Task: estimate the r²SCAN result for Tb₂OS₂ in P2₁/c (at 600 K).
Answer: size of cubic forces relative to harmonic forces in per cent for classical thermal motion 22, four-phonon percentage of the total scattering rate of heat-carrying phonons 8 and percentage contribution of tunneling to thermal conductivity 16